Computed values

trigonal gadolinium(III) hydride
functional: r2SCAN
mean Gd spin moment together with the spin it induces in its surroundings: 7 μ_B

C₁₃H₁₃FN₂O₃ (P1̄, no. 2)
functional: r²SCAN+rVV10
number of electrons in occupied 2p states per N atom: 3.5
centre of gravity of the occupied N 2p states with respect to the top of the valence band: -4.99 eV
number of electrons in occupied 2p states per F atom: 5.2
centre of gravity of the occupied F 2p states with respect to the top of the valence band: -6.74 eV

SrIn2GeSi (P3m1)
functional: r2SCAN
CIELAB lightness L*: 77
redness (a*): 2
CIELAB yellow-blue coordinate b*: -7
metric chroma C*_ab: 7

BaHf₄Se₈ (R3̄m, no. 166)
functional: r²SCAN+rVV10
real part of the dielectric constant at a wavelength of 633 nm: 8.0
imaginary part of the relative permittivity at 633 nm: 0.35

Fe₆CoIr (Cmmm, no. 65)
functional: r2SCAN
ΔH_f: -0.15 eV atom⁻¹

LiBaDyTe3 (Cmcm)
functional: r²SCAN+rVV10 shifted to the HSE06 gap
remark: 4f levels left out
calculated offset of the absorption onset above the band gap: 0.65 eV
direct-transition absorption onset at α = 10 × 10⁴ cm⁻¹: 3.01 eV
α at 589 nm (direct transitions only): 0.11 per μm
limiting efficiency of a 0.5-micrometre-thick solar cell based on the direct absorption spectrum: 13.0 %

Fe₆ZnInN₂ (R3̄m, no. 166)
functional: r2SCAN
total magnetic moment per atom: 0.03 μB per atom

C₁₄H₁₂N₂S₄ (P2₁/c, no. 14)
functional: r²SCAN+rVV10
hull distance: 222 meV per atom
E_coh per atom: 4.89 eV atom⁻¹
density ρ: 1.58 g/cc

Zr4Ga2Al9Si (Pmmm)
functional: r2SCAN
average Bader volume per Zr atom: 15.9 Å3
average Bader volume per Ga atom: 19.2 Å3
average Bader volume per Al atom: 16.5 Å3
average Bader volume per Si atom: 22.0 Å3

NaBaEuSi3O9 (P212121)
functional: r2SCAN
band gap pressure coefficient: 9.6 meV/GPa
calculated derivative of the band gap with respect to ln V: -0.74 eV
calculated volume deformation potential of the minimum direct band gap: -0.76 eV
d ln M/d ln V: 0.08
inverse volume compressibility: 76.8 GPa

Ba₃ZrV₂O₉ (C2, no. 5)
functional: r²SCAN+U
ΔH_f: -3.15 eV atom⁻¹

LaYAu4 (C2/m)
functional: r2SCAN
G: 20.3 GPa
Young modulus: 55.5 GPa
Poisson's ratio: 0.37
density ρ: 12.4 g/cc
inverse volume compressibility: 50.2 GPa
A_U: 8.8